DFT results

Ba2TeSe2S (P1) / MACE-MPA-0 (machine-learned potential) / energy of formation: -1.33 eV per atom
Y3Au2Ag (P4/mmm) / MS-PBEl / energy of formation: -0.78 eV per atom